crystal & case & theory & remark & result \\
\hline
gaseous Ge(O)H2 & name: dihydridooxogermanium & ωB97M-V//ωB97X-D3(BJ) & not checked against measurements; the ion is at best metastable & adiabatic ionization energy 9.73 eV \\
amorphous TiO$_2$ with 4.1 OH/nm² & reaction O-H* + MoOF4 → O-MoOF3* + HF, cell footprint 1.46 nm², gas pressure set to 10 Pa & transition-state theory on optB88-vdW//r2SCAN+rVV10 & not checked against measurements; one patch of a glass that a learned potential made & Arrhenius activation energy of desorption of the gaseous product (250 °C) 0.41 eV; log10 of the rate constant of desorption of the gaseous product in s⁻¹ (250 °C) 12.1 \\
amorphous In-Ga oxide (In:Ga = 2:1) & H atom (of a hydroxyl; nearest O at 0.989 and 1.87 Å; its O has In at 2.11 Å (which has 5 O), In at 2.25 Å (5 O), In at 2.31 Å (6 O)) at interstitial H (charge +1; as a hydroxyl; nearest metals In at 2.5 Å, In at 2.6 Å, Ga at 2.6 Å, In at 2.6 Å and In at 2.7 Å) & HSE06 on r2SCAN geometries & such values missed their lab check, which had only other elements; a learned potential made the glass & quadrupole coupling C_Q of ²H 0.222 MHz; field-gradient asymmetry η 0.06 \\
a-SiO$_2$/β-Ga$_2$O$_3$(001) & Si atom (bonded to 4 O at 1.60 to 1.68 Å; 0.4 Å into the amorphous SiO2 from the interface) in a stack & r2SCAN ΔSCF on HSE06 geometries & atoms' shifts narrowly missed their lab check; one small model of the interface; the frozen core made Si's shifts 12% too large in test molecules & core-level Si 2p binding-energy shift (relative to the mean line inside the amorphous SiO2) -0.44 eV \\
Si(111), with one OH on each top Si atom & Cl atom (in ClMoO2; bonded to Mo) of the adsorbed product of the step O-H* + MoO2Cl2 → O-MoO2Cl* + HCl, coverage 0.87 per nm² & HSE06 ΔSCF on r2SCAN+rVV10 geometries & not checked against measurements; an idealized termination; the product may have lower forms; less sure, as electrons probably drifted into a level that the hole pulls down & core-level Cl 2p3/2 binding-energy shift (relative to Cl bonded to Mo in gaseous MoO2Cl2) -2.30 eV \\
amorphous indium gallium zinc oxide with an atomic ratio of In:Ga:Zn = 2:1:2 & In atom (bonded to 5 O at 2.10 to 2.32 Å), no defects, quench #1 & LAK on r2SCAN geometries & such values missed their lab check, which had only other elements; a learned potential made the glass & quadrupole coupling C_Q of ¹¹⁵In 192 MHz \\
B in place of one N atom 2.1 Å below the TiN(100) surface & - & BEEF-vdW on rescaled rev-vdW-DF2 geometries & the same calculation in rev-vdW-DF2 missed its lab check on pure metals & substitution energy (B taken from gaseous BH3 minus 3/2 H2, N returned to gaseous NH3 minus 3/2 H2) 0.45 eV; segregation energy (from the like site 4.3 Å deep, negative if this site is favored) -0.14 eV \\
H-passivated AlN(0001) & reaction NH2(g) + H* → NH3(g) (abstraction by a radical) at a surface Al atom, 0.75 ML H coverage, 1.00 nm² surface cell & r2SCAN+rVV10 & - & zero-point correction to the adsorption energy before reaction 0.14 eV; zero-point correction to the reaction energy (from the separated reactants to the separated products) 0.21 eV \\